| crystal | symmetry | system | method | remark | result |
|---|---|---|---|---|---|
| diamond-cubic Ge | Fd-3m | substitutional Cr impurity, at the measured lattice, charge -1, spin 3/2, about C3v symmetry, nucleus: Ge with 4 Ge at 2.45 to 2.46 Å, 6.17 Å from the atom with the most spin, mean of 6 alike | r2SCAN on HSE06 geometries | may be spin-contaminated; sensitive to the k-mesh | Voronoi spin population of the atom -0.015 electrons |
| monoclinic HfO<sub>2</sub> | P2<sub>1</sub>/c | N-Ti pair (N<sub>O</sub>–Ti<sub>Hf</sub>), charge +2, spin 1/2, on the O site with 3 Hf at a mean 2.08 Å, about C1 symmetry, nucleus: N with 1 O at 1.37 Å, 1 Ti at 2.01 Å and 1 Hf at 2.34 Å, part of the defect and with the most spin | HSE06 | - | net p-electron spin within the atom's projector augmented-wave sphere 0.540 electrons |
| gaseous AsH2(OSiMe3) | - | name: (trimethylsiloxy)arsine | binary-encounter-Bethe (BEB) theory on G0W0 levels//ωB97X-D3(BJ) | this method missed its lab check | maximum total electron ionization cross section σ<sub>max</sub> 19.2 Å² |
| adsorbed Ir cluster of 5 atoms on fluorinated alpha-Al<sub>2</sub>O<sub>3</sub> (0001) having 15.3 F/nm² in bridging positions | - | unreacted on the surface | r2SCAN+rVV10 | this method missed its lab check; the flat form isn't level | heaped or upright form energy, taken relative to the flat-lying form -0.18 eV |
| amorphous InGaZnO4 with 6.9 OH per nm² | - | band of the C-C stretch of CH3 bonded to C (mixed with the wag of SiH2 bonded to N and O; the lower in wavenumber of 2 such; 2 modes per cell) at the reacting site before the step O-H* + O-SiH2(NEt2)* → (O)2SiH2* + HNEt2 (earlier: SiH2(NEt2)2 binds at O-H and loses NEt2 as HNEt2), 1.2 nm² cell | PBEsol | not checked against measurements; one small patch, and a learned potential made the glass | I<sub>IR</sub> per cell (E ⊥ surface) 0.4 km/mol |
| a-Ga<sub>2</sub>O<sub>3</sub>:H_i | - | S5 (180-atom structural model) | r2SCAN + transition-state theory | a learned potential made the glass; the activation energy is too high, to judge by measurements | log D (base 10, D in cm²/s) at 100 °C with E<sub>F</sub> pinned at the CBM and trapping in the -1 charge state -19.0; log D (base 10, D in cm²/s) at 200 °C with E<sub>F</sub> pinned at the CBM and trapping in the -1 charge state -15.3; log D (base 10, D in cm²/s) at 300 °C with E<sub>F</sub> pinned at the CBM and trapping in the -1 charge state -12.9 |
| Co_2 on β-Si<sub>3</sub>N<sub>4</sub>(0001) bearing 6.0 Si-H and 6.0 NH groups per nm² | - | lowest-energy configuration found, surface reaction allowed | r2SCAN+rVV10 | this method missed its lab check; it reacts with the surface, and a lower structure may well be missing; the reference is hcp Co, though this method puts fcc lower | formation energy per atom with respect to bulk metal 2.50 eV |
| a-In-Ga-O (cation ratio In:Ga = 1:5) | - | Ga atom (bonded to 4 O at 1.84 to 1.88 Å) (the higher in coupling of 2 such), quenched, defect-free, sample ID 6 | HSE06 on r2SCAN geometries | such values missed their lab check; a learned potential made the glass | C_Q(⁷¹Ga) 19.9 MHz |
| gaseous MgCp(SiH3) | - | name: (cyclopentadienyl)(silyl)magnesium | ωB97X-D3(BJ) | - | center–ligand internuclear distance R(Mg–C) 2.315 Å; R_Mg–Si 2.538 Å; angle at Mg between the Cp ring center and Si 180 degrees |
| fluorinated monoclinic HfO2(-111), with 18.3 F per nm² | - | reaction Hf* + 4 F* + 2 C2H6(g) → Hf vacancy + HfF2(C2H5)2(g) + 2 HF(g) at a top Hf atom (originally bonded to 6 F; already out on the surface, 6.3 Å from its lattice site), in a rebuilt form of the surface, 1.31 nm² cell | r2SCAN+rVV10 | this method missed its lab check on which materials etch; the surface has many rebuilt forms, and lower ones may exist; the surface is metastable, as it has a lower form | total reaction energy per atom removed 7.45 eV |
| the gas-phase insertion SiF4 + SiF2 → SiF3SiF3 | - | - | r2SCAN-D4//ωB97X-D3(BJ) | the same calculation in ωB97M-V missed its lab check on activation energies | enthalpic barrier at 298 K from infinitely separated reactants along the singlet reaction path 57.8 kJ mol⁻¹ |
| amorphous In-Zn oxide (In:Zn = 2:1) | - | O atom (neighbours Zn at 1.87 Å (which has 4 O), Zn at 1.90 Å (4 O), Zn at 1.92 Å (4 O); 3.44 Å from the defect) at an O vacancy holding one H (charge -1; as H on metal; the missing O was bonded to 3 In; nearest metals In at 1.8 Å, In at 2.0 Å, In at 3.0 Å, In at 3.5 Å and Zn at 3.5 Å) | r2SCAN ΔSCF | not checked against measurements; a learned potential made the glass; it may ionize in a larger cell; metals trap two of the electrons, and in HSE06 such forms are almost never as stable as charge +1; includes a lasting rearrangement of the glass; without the cell's charged background, about 0.2 eV higher per unit of positive charge | O 1s chemical shift in binding energy, referenced to the average of all O sites in the defect-free film -0.55 eV |